Within r2SCAN, the (001) surface of V2CuGa4 in P4/mbm is found to have a work function of 3.63 eV.
Within r2SCAN+rVV10, monoclinic Sc5Te4Se4 in No. 12 is found to have a surface energy of the most stable facet and termination of 0.13 J/m^2 and a WF of the most easily formed facet in its most stable termination of 6.46 eV.